DFT results

[HSE06 hybrid DFT] rhombohedral ScNaS2 (space group R-3m, no. 166): calculated minimum direct band gap = 3.69 eV, density = 2.73 g/cm³, signed distance to the hull of all other phases (positive above) = -160 meV per atom
[HSE06 hybrid DFT] monoclinic CdAg2SiTeS3 (space group Cm, no. 8): calculated minimum direct band gap = 1.72 eV, calculated band gap including spin-orbit coupling = 1.50 eV
[HSE06 hybrid DFT] Ca2MgN2 (space group Cmc21): calculated minimum direct band gap = 2.54 eV
[HSE06 hybrid DFT] tetragonal Mn3Mg2Ba2KAs5 (space group P4/nmm, no. 129): calculated minimum direct band gap = 1.16 eV
[HSE06 hybrid DFT] rooseveltite (BiAsO4): calculated minimum direct band gap = 4.93 eV, calculated band gap including spin-orbit coupling = 4.30 eV
[HSE06 hybrid DFT] monoclinic NaRbGe2O5 (space group P21/c, no. 14): calculated minimum direct band gap = 4.92 eV, calculated band gap including spin-orbit coupling = 4.92 eV, density = 3.69 g/cm³, signed distance to the hull of all other phases (positive above) = 12 meV per atom
[HSE06 hybrid DFT] monoclinic Y2Si2O7 (space group P21/m, no. 11): calculated minimum direct band gap = 7.18 eV
[HSE06 hybrid DFT] wurtzite MgTe: calculated minimum direct band gap = 3.32 eV [experiment: band gap = 3.49 eV (β, wurtzite, direct)]